{"compound": "zinc-blende GaP", "space_group": "#216", "system": "Au at the Ga position (AuGa), charge +1, spin 3/2, about Td symmetry, nucleus: P with 4 Ga at 2.36 Å, 9.74 Å from the atom with the most spin, mean of 12 alike", "method": "PBEsol on HSE06 geometries", "remark": "the ground state is unsure; a mean over unlike nuclei or directions; not a gapped ground state in this method; the isotropic part lacks core polarization; in a test radical the isotropic part was over 25% off the all-electron value", "isotropic ³¹P hyperfine coupling a [MHz]": 3.44, "axial ³¹P hyperfine coupling b (A∥ = a + 2b) [MHz]": 1.15}
{"compound": "zinc-blende InP", "space_group": "F-43m", "system": "Mg on In's site next to P on In's site, charge 0, spin 1/2, about C1 symmetry, nucleus: P with 1 P at 2.27 Å and 3 In at 2.61 to 2.68 Å, 4.0 Å from the atom with the most spin", "method": "PBEsol on HSE06 geometries", "remark": "the isotropic part lacks core polarization; in a test radical the isotropic part was over 25% off the all-electron value", "isotropic ³¹P hyperfine coupling a [MHz]": 110, "axial ³¹P hyperfine coupling b (A∥ = a + 2b) [MHz]": 17.1}